rhombohedral Cs₅Y₄O₈ in R3̄m, no. 166 by r2SCAN+rVV10 => density 4.00 g/cm³, energy relative to competing phases 157 meV atom⁻¹, cohesive energy 5.23 eV/atom, N(EF) 0.13 per eV per atom
monoclinic NaTlCaLu₄O₈ in P2/c, no. 13 by HSE06 => calculated band-gap energy 4.33 eV
triclinic CoGa₅(BO₃)₆ in P1̄, no. 2 by r2SCAN => E_form -2.26 eV/atom
TaNi5Be2 in Cmmm by r2SCAN => average volume per atom 10.8 Å³/atom